{"formula": "YSc5WO12", "sg": "P1", "case": "(001) in-plane biaxial strain of -1%", "xc": "r2SCAN meta-GGA", "maximum distance from O to its first-shell neighbors [Å]": 2.305, "perpendicular strain ε⊥ along the (001) normal [%]": 0.922}
{"formula": "Lu2Si2O7", "sg": "C2/m", "case": "at 4 GPa", "xc": "r2SCAN meta-GGA", "maximum distance from O to its first-shell neighbors [Å]": 1.625, "relative volume change [%]": -2.445}
{"formula": "epsilon-MoO3", "case": "(001) in-plane biaxial strain of +4.5%", "xc": "r²SCAN+rVV10", "maximum distance from O to its first-shell neighbors [Å]": 2.002, "perpendicular strain ε⊥ along the (001) normal [%]": -5.566}
{"formula": "Ca2VO3", "sg": "Immm", "case": "-1.6% uniaxial strain along [010]", "xc": "HSE06 hybrid DFT", "maximum distance from O to its first-shell neighbors [Å]": 2.415, "average strain perpendicular to the loading direction [%]": 0.296}